non-crystalline HfO2 confined between the (001) faces of two TiN electrodes, model's 3 Hf atoms bonded to seven O and one N in the amorphous HfO2 in a stack / PBEsol on r2SCAN geometries (remark: atoms' shifts narrowly missed their lab check; one small model of the interface; the stack has a lower, rebuilt form; the shift's zero is unsure by a few tenths of an eV; the frozen core made Hf's shifts 21% too large in test molecules) / average initial-state Hf 4f binding energy minus the mean value in the amorphous HfO2 layer 3–5.5 Å from the metal 0.09 eV / lowest initial-state Hf 4f chemical shift referenced to the mean peak position in amorphous HfO2 between 3 and 5.5 Å from the metal -0.08 eV / maximum initial-state contribution to the Hf 4f binding-energy shift, measured from the mean line 3 to 5.5 Å into the amorphous HfO2 from the metal 0.38 eV
perovskite SrTiO3 with 1 La for Sr and 1 Al for Ti in 4 formula units, lowest arrangement found, (111) film at 0% biaxial strain, space group P1 / r2SCAN+rVV10 (remark: not checked against measurements; for one orientation of the dopants) / fraction of O character at the top of the valence band 0.97 / fractional contribution of titanium to the conduction band edge 0.96
gas-phase reaction GeH3(OEt) → GeH3(OH) + C2H4 / transition-state theory on ωB97M-V//PBE0-D3(BJ) (remark: not checked against measurements) / log10 k∞ (s⁻¹) at 200 °C -15.5 / log10 k∞ (s⁻¹) at 300 °C -10.3 / log10 k∞ (s⁻¹) at 400 °C -6.7
non-crystalline In–Ga–Zn oxide with [In]:[Ga]:[Zn] = 1:2:1, Ga atom (bonded to 4 O; 3.89 Å from the defect) at an O vacancy (charge 0; the missing O was bonded to 2 Ga and 1 Zn; nearest metals Zn at 1.6 Å, Ga at 1.6 Å, Ga at 1.6 Å, Ga at 3.1 Å and Ga at 3.3 Å) / r2SCAN meta-GGA (remark: not checked against measurements; a learned potential made the glass; with the core hole its sign may differ) / initial-state Ga 1s core-level shift (CLS) from the mean Ga binding energy in the defect-free film -0.16 eV / defect-induced initial-state shift in the Ga 1s binding energy of the same atom -0.10 eV
amorphous SiO2 surface bearing 4.1 OH groups per nm², reaction O-H* + Ti(NMe2)4 → O-Ti(NMe2)3* + HNMe2 (Ti(NMe2)4 = tetrakis(dimethylamido)titanium) at a full inhibitor layer of acetic acid (bound by AcOH + OH* → C2H3O2* + H2O; 3.4 per nm²), 1.45 nm² of surface per supercell / rev-vdW-DF2//r2SCAN+rVV10 (remark: not checked against measurements; from a constrained structure, not a true saddle; one patch of a glass that a learned potential made; the slab has a lower form) / TS energy relative to separated reactants 0.43 eV / ΔE‡ (from the adsorbed state) 1.05 eV / TS energy on the inhibited surface relative to that on the uninhibited surface, each at its best site 1.63 eV
non-crystalline In–Ga–Zn oxide with [In]:[Ga]:[Zn] = 3:1:2, Zn atom (bonded to 4 O; 3.92 Å from the defect) at interstitial H (charge -1; as a hydroxyl; nearest metals In at 2.3 Å, In at 2.4 Å, In at 2.4 Å, In at 2.8 Å and In at 2.9 Å) / HSE06 on r2SCAN geometries (remark: such values missed their lab check; a learned potential made the glass; it may ionize in a larger cell; metals trap two of the electrons, and in HSE06 such forms are almost never as stable as charge +1) / ⁶⁷Zn NMR quadrupolar coupling parameter C_Q -20.8 MHz
Ru(CH3C(O)CHC(CH2)O) on the Ru(10-11) surface / rev-vdW-DF2 / nearest-neighbour distance from adsorbate Ru to surface Ru 2.51 Å / nearest-neighbour C_ads–Ru_surf distance 2.19 Å / nearest-neighbour O_ads–Ru_surf distance 2.08 Å / longest C-C bond length in the adsorbate 1.51 Å / length of the C–O bond in the adsorbed state 1.34 Å / length of the Ru–C bond in the adsorbed state 2.18 Å
H_i in a-In-Ga-Zn-O (In:Ga:Zn = 10:1:1), structure 1, 177 atoms per cell / r2SCAN meta-GGA (remark: a learned potential made the glass; not checked against measurements; the RPA puts such levels lower in energy) / thermodynamic transition level (+1/-1) below EC (most favorable site per charge state, only hydride configurations at q = -1) -1.47 eV
Sc at the Σ5 (310)[001] symmetric tilt grain boundary in fcc Cu, on Cu sites, solute coverage 1.24 atoms/nm² / r2SCAN meta-GGA / closest Sc-Cu approach 2.71 Å / Bader charge on the scandium solute 1.63 e / segregation-induced normal expansion of the grain boundary, relative to the undecorated boundary 0.08 Å
aqueous cleavage of the Hf-O bond of Hf(OH)3-OZr(OH)3 (a cluster model of doped or mixed HfO2) by HF2⁻, 1 M etchant, 3 more waters treated explicitly, bond from the metal to the incoming group forms first / LC-ωPBE-D3(BJ)/SMD//B3LYP-D4 (remark: this method missed its lab check; includes the metal's uptake of water; the metal may hold too few waters; forms with a further bridge, which can be much lower, were left out) / reactant-complex free energy at 25 °C, referenced to the free reactants -57.7 kJ/mol / relative Gibbs energy of TS1 (Hf-F formation, 25 °C, separated reactants taken as zero) -37.4 kJ/mol / free-energy difference at 25 °C (first intermediate, with the bond intact and a non-water entering group attached to the metal, minus separated reactants) -97.1 kJ/mol / Gibbs free energy of TS2 (Hf–F bond formation with H transfer) relative to the separated reactants at 25 °C -60.5 kJ/mol / Gibbs free energy change at 25 °C from the separated reactants to the second intermediate, with the bond intact and a new non-water ligand on the metal center -134.6 kJ/mol / free energy of the third transition state (2 hydrogen transfers) relative to the isolated reactants at 25 °C -103.9 kJ/mol
Mo(NH3)(OH)* → Mo(NH2)(OH)* + H* on the Mo/N-terminated β-Mo2N(001) surface / r2SCAN+rVV10//rev-vdW-DF2 (remark: the same calculation in rev-vdW-DF2 missed its lab check) / energy barrier for the surface reaction from the adsorbed initial state 0.65 eV
Si(NH2)2(OH)–N(SiH3)2 molecule in water, prior to attack on the bond marked by the dash / B3LYP-D4/C-PCM / silicon–nitrogen separation along the bond to the leaving group 1.739 Å